When an ordered monolayer of the carboxylic acid C9H18O2 (R-COOH → RCOO* + H*, R = octyl, H* on a surface anion) on bare monoclinic HfO2(-111) (2.29 molecules per nm², 1 per cell) is calculated with r²SCAN+rVV10 on rev-vdW-DF2 geometries (remark: this kind of calculation missed its lab check; such changes were mostly too negative), the work function shift relative to the uncoated surface, from the vacuum potential step in the absence of band bending is -1.33 eV.
We ran rev-vdW-DF2 on an ordered monolayer of the thiol C12H10S (R-SH → RS* + ½ H2, R = biphenyl-4-yl) on clean TiN(100) (3.74 molecules per nm², 1 per cell) (remark: this kind of calculation missed its lab check; such changes were mostly too negative) and found that its work function change upon coating is 0.82 eV.
We ran BEEF-vdW on rev-vdW-DF2 geometries on an ordered monolayer of the amine C8H19N (R-NH2 → RNH2*, R = octyl) on bare Mo(110) surface (4.09 molecules per nm², 2 per cell) (remark: this kind of calculation missed its lab check; such changes were mostly too negative) and found that its work function change upon coating is -2.39 eV.
When an ordered monolayer of the carboxylic acid C9H18O2 (R-COOH → RCOO* + H*, R = octyl, H* on a surface anion) on clean (1̄11) surface of monoclinic ZrO₂ (4.51 molecules per nm², 2 per cell) is calculated with rev-vdW-DF2 (remark: this kind of calculation missed its lab check; such changes were mostly too negative), the work function shift relative to the uncoated surface, from the vacuum potential step in the absence of band bending is -1.35 eV.
We ran r²SCAN+rVV10 on rev-vdW-DF2 geometries on an ordered monolayer of the thiol C11H24S (R-SH → RS* + ½ H2, R = undecyl) on bare Ru(0001) surface (4.54 molecules per nm², 2 per cell) (remark: this kind of calculation missed its lab check; such changes were mostly too negative) and found that its work function change upon coating is -2.32 eV.
When an ordered monolayer of C6H6O (R-OH → RO* + H*, R = phenyl, H* on a surface anion) on clean alpha-Al₂O₃ (0001) (5.11 molecules per nm², 2 per cell) is calculated with optB88-vdW on rev-vdW-DF2 geometries (remark: this kind of calculation missed its lab check; such changes were mostly too negative), the work function shift relative to the uncoated surface, from the vacuum potential step in the absence of band bending is 1.51 eV.
When an ordered monolayer of the phosphonic acid C8H19O3P (R-PO(OH)2 → RPO3H* + ½ H2, R = octyl) on bare W(110) surface (4.04 molecules per nm², 2 per cell) is calculated with rev-vdW-DF2 (remark: this kind of calculation missed its lab check; such changes were mostly too negative), the work function change upon coating is -2.92 eV.
We ran rev-vdW-DF2 on an ordered monolayer of the carboxylic acid C13H10O2 (R-COOH → RCOO* + H*, R = biphenyl-4-yl, H* on a surface anion) on bare anatase TiO₂(101) slab (3.45 molecules per nm², 2 per cell) (remark: this kind of calculation missed its lab check; such changes were mostly too negative; protons moved, so the layer isn't quite the equation's product) and found that its work function shift relative to the uncoated surface, from the vacuum potential step in the absence of band bending is -1.81 eV.
When an ordered monolayer of the alcohol C4H10O (R-OH → RO* + H*, R = butyl, H* on a surface anion) on bare Cu2O(111) (4.84 molecules per nm², 3 per cell) is calculated with r²SCAN+rVV10 on rev-vdW-DF2 geometries (remark: this kind of calculation missed its lab check; such changes were mostly too negative; a non-stoichiometric surface may be more stable; not every molecule is bonded to the surface; protons moved, so the layer isn't quite the equation's product; includes a rearrangement of the surface), the work function shift relative to the uncoated surface, from the vacuum potential step in the absence of band bending is -1.70 eV.
We ran BEEF-vdW on rev-vdW-DF2 geometries on an ordered monolayer of C6H6O (R-OH → RO* + ½ H2, R = phenyl) on bare Cu(111) surface (4.55 molecules per nm², 2 per cell) (remark: this kind of calculation missed its lab check; such changes were mostly too negative) and found that its work function change upon coating is -0.70 eV.
We ran rev-vdW-DF2 on an ordered monolayer of the phosphonic acid C18H39O3P (R-PO(OH)2 → RPO3H* + H*, R = octadecyl, H* on a surface anion) on bare wurtzite ZnO(10-10) (2.39 molecules per nm², 2 per cell) (remark: this kind of calculation missed its lab check; such changes were mostly too negative; protons moved, so the layer isn't quite the equation's product) and found that its work function shift relative to the uncoated surface, from the vacuum potential step in the absence of band bending is -0.36 eV.
We ran r²SCAN+rVV10 on rev-vdW-DF2 geometries on an ordered monolayer of the thiol C11H24S (R-SH → RS* + ½ H2, R = undecyl) on bare Co(0001) surface (5.44 molecules per nm², 2 per cell) (remark: this kind of calculation missed its lab check; such changes were mostly too negative) and found that its work function change upon coating is -1.75 eV.